{"formula": "MoB4", "sg": "#71", "case": "(110) facet, 5.1 Å film", "xc": "GGA-PBE", "density of electronic states g(E) within roughly 0.2 eV on either side of the Fermi level [states/eV per atom]": 0.401}
{"formula": "ordered MoGe0.5Si1.5", "sg": "#38", "xc": "PW91", "remark": "doubtful", "density of electronic states g(E) within roughly 0.2 eV on either side of the Fermi level [states/eV per atom]": 0.092}
{"formula": "TaPbSe2", "sg": "#187", "xc": "GGA-PBE", "density of electronic states g(E) within roughly 0.2 eV on either side of the Fermi level [states/eV per atom]": 0.422, "Fermi velocity averaged over the Fermi surface [10⁵ m/s]": 5.152}
{"formula": "RuNiSi4", "sg": "#123", "case": "(101) facet, 12.8 Å film", "xc": "GGA-PBE", "density of electronic states g(E) within roughly 0.2 eV on either side of the Fermi level [states/eV per atom]": 0.340}
{"formula": "NiAl2", "sg": "#164", "case": "(11-20) facet, 11.1 Å film", "xc": "GGA-PBEsol", "remark": "doubtful", "density of electronic states g(E) within roughly 0.2 eV on either side of the Fermi level [states/eV per atom]": 0.529}
{"formula": "TiPdSi2", "sg": "#31", "case": "(010) facet, 5.7 Å film", "xc": "r2SCAN meta-GGA", "remark": "doubtful", "density of electronic states g(E) within roughly 0.2 eV on either side of the Fermi level [states/eV per atom]": 0.512}
{"formula": "ScBC", "case": "thin film exposing the (11-20) face, about 7 Å thick", "xc": "optB88-vdW", "density of electronic states g(E) within roughly 0.2 eV on either side of the Fermi level [states/eV per atom]": 0.431}
{"formula": "In", "sg": "R-3m", "case": "(10-10) surface, 9.3 Å film", "xc": "GGA-PBE", "density of electronic states g(E) within roughly 0.2 eV on either side of the Fermi level [states/eV per atom]": 0.466}
{"formula": "ordered YCI0.5Br0.5", "sg": "#8", "case": "two-dimensional crystal, 2 layers", "xc": "PBE+D3(BJ)", "density of electronic states g(E) within roughly 0.2 eV on either side of the Fermi level [states/eV per atom]": 0.281}
{"formula": "ordered W0.2Mo0.8", "sg": "#87", "case": "(110) facet, 14.8 Å film", "xc": "r2SCAN meta-GGA", "density of electronic states g(E) within roughly 0.2 eV on either side of the Fermi level [states/eV per atom]": 0.681}
{"formula": "hcp Ir", "case": "(0001) facet, 20.0 Å film", "xc": "vdW-DF-C09", "density of electronic states g(E) within roughly 0.2 eV on either side of the Fermi level [states/eV per atom]": 1.345}
{"formula": "Ti2InC", "sg": "#194", "case": "(11-20) facet, 7.8 Å film", "xc": "GGA-PBEsol", "density of electronic states g(E) within roughly 0.2 eV on either side of the Fermi level [states/eV per atom]": 0.859}
{"formula": "W4BO", "sg": "I-4m2", "case": "(100) surface, 8.7 Å film", "xc": "RPBE", "density of electronic states g(E) within roughly 0.2 eV on either side of the Fermi level [states/eV per atom]": 0.515}
{"formula": "Au", "case": "thin film exposing the (311) face, about 12 Å thick, with Fe for the outermost Au", "xc": "GGA-PBEsol", "density of electronic states g(E) within roughly 0.2 eV on either side of the Fermi level [states/eV per atom]": 0.812, "spin polarization near E_F [%]": -54.93, "largest single-site spin moment (m_max) [μB]": 3.079}
{"formula": "L10 PdPt", "sg": "#123", "case": "(110) facet, 13.6 Å film", "xc": "rev-vdW-DF2", "density of electronic states g(E) within roughly 0.2 eV on either side of the Fermi level [states/eV per atom]": 1.900}
{"formula": "ordered Ta2Se0.5S0.5", "sg": "#99", "case": "two-dimensional crystal, 1 layer", "xc": "GGA-PBEsol", "density of electronic states g(E) within roughly 0.2 eV on either side of the Fermi level [states/eV per atom]": 0.639}